Simulation summary

- a free-standing (-111) film of 5 cation layers cut from monoclinic (P21/c) ZrO2, with 1 HF taken up on each face per 44 Å² cell: LDA on r2SCAN+rVV10 geometries (remark: not checked against measurements; sensitive to the arrangement of H) magnitude of the difference between its faces' vacuum levels 0.00 eV
- a-InGaZnO₄ cooled at a rate of 270 × 10¹² K/s, O atom (bonded to 3 In and 1 Zn; 2.92 Å from the defect) at an O vacancy (charge 0; the missing O was bonded to 2 In and 2 Zn; nearest metals In at 1.4 Å, Zn at 2.0 Å, Zn at 2.0 Å, Zn at 3.3 Å and Ga at 3.3 Å): DFT-r2SCAN (remark: such values missed their lab check; a learned potential made the glass; the structure isn't a minimum in HSE06; includes a lasting rearrangement of the glass) quadrupole coupling C_Q of ¹⁷O -2.69 MHz, field-gradient asymmetry η 0.73
- aminated monoclinic HfO2(001), with 3.8 bridging NH2 and 3.8 bridging OH per nm², C atom (bonded to 2 O and C, and to N of the surface) of intact adsorbed acetic acid, coverage 0.95 per nm²: r2SCAN+rVV10 (remark: the surface is metastable, as it has a lower form; at best metastable, as a reacted form is lower; a bond of the surface opens) shortest bond length C-O 1.38 Å, longest bond length C-O 1.40 Å, bond length C-C 1.52 Å, bond length C-N (to the surface) 1.49 Å, height above the adsorbate-free surface's top heavy atom 1.1 Å
- bare silicon (001) wafer surface, 2×1 reconstructed, reaction SiHCl3(g) → SiHCl2* + Cl* (dissociative adsorption; the two halves go to the two atoms of one dimer) at whichever two nearby dimer atoms give the lowest path (bare Si and bare Si), 2.36 nm² supercell: r2SCAN+rVV10 length of the new Si-Si bond in the product 2.33 Å, length of the new Cl-Si bond in the product 2.08 Å
- clean (101̄0) surface of GaN, reaction Hf(NMe2)4 → Hf(NMe2)3* + NMe2* (dissociative adsorption), 0.99 nm² supercell: ωB97M-V//r2SCAN+rVV10 (remark: not checked against measurements) adsorption energy before reaction (negative if bound) -5.08 eV, reaction energy (from the separated reactants to the product, at the best site found) -5.15 eV
- clean (0001) surface of ruthenium, HfCl4 adsorbed on a full inhibitor layer of butylamine (bound by BuNH2 → C4H10N* + ½ H2; 2.5 per nm²), surface cell area 1.57 nm²: optB88-vdW//r2SCAN+rVV10 (remark: not checked against measurements) molecular adsorption energy (negative if bound) -1.04 eV
- hexagonal close-packed elemental thallium: PBEsol + Boltzmann transport with electron-phonon scattering phonon-limited resistivity at 295 K (along a) 17.0 μΩ cm, phonon-limited resistivity at 295 K (along c) 11.9 μΩ cm, phonon-limited resistivity at 295 K (from the conductivity's mean over directions) 14.9 μΩ cm, electron mean free path at 295 K, as ρλ over the phonon-limited resistivity 7.10 nm
- Ga₂O₃ in its bulk form [C2/m], etch reaction 1/2 Ga2O3(s) + 3 Hacnac(g) → Ga(acnac)3(g) + 1.5 H2O(g) (acnac = 4-iminopent-2-en-2-olate): ωB97M-V//r2SCAN+rVV10 (remark: only r2SCAN+rVV10 has a lab check's verdict) overall reaction energy per atom removed 0.38 eV
- the gas-phase reaction Si2H6 → SiH3 + SiH3: a collision-limit estimate on ωB97M(2)//PBE0-D3(BJ) (remark: not checked against measurements) log10 of an upper bound on the high-pressure rate constant in s⁻¹ (200 °C) -17.4, log10 of an upper bound on the high-pressure rate constant in s⁻¹ (300 °C) -11.3, log10 of an upper bound on the high-pressure rate constant in s⁻¹ (400 °C) -7.0
- the gas-phase dissociative ionization e⁻ + Fe(CO)4 → Fe(CO)3 + CO⁺ + 2 e⁻: PBE0-D3(BJ)//ωB97X-D3(BJ) (remark: not checked against measurements; a ground state's spin is unsure) thermochemical threshold energy at 0 K 15.42 eV
- HfN [Fm-3m], Ta on Hf's site, rich limits set by the pure elements or spontaneous vacancies, ignoring other compounds: RPBE on r2SCAN geometries (remark: not checked against measurements) solution energy (Hf-rich, Ta from bulk Ta) 1.20 eV, solution energy (N-rich, Ta from bulk Ta) 0.43 eV
- VO₂F₂(OH)²⁻ (aq), singlet trigonal-bipyramidal complex: B3LYP-D4/C-PCM with 12 explicit outer waters mean bond length from V to F 1.938 Å, mean bond length from V to oxo 1.636 Å, mean bond length from V to hydroxide 1.902 Å, number of hydrogen bonds donated to the outer waters 1, number of hydrogen bonds accepted from the outer waters 9